Simulation summary

Ba2CoGa in R3m, on the lattice of Ba2PtGa | r²SCAN | nearest-neighbor distance averaged over all atoms 2.970 Å | ⟨dNN⟩ (Co site, 3-fold coordination) 2.608 Å
Pt2B in P6_3/mmc, +2.25% (0001) biaxial strain, out-of-plane dimension fixed | r²SCAN | nearest-neighbor distance averaged over all atoms 2.207 Å | shortest B–neighbor distance in the first coordination shell 2.207 Å | longest B–neighbour distance in the first coordination sphere 2.207 Å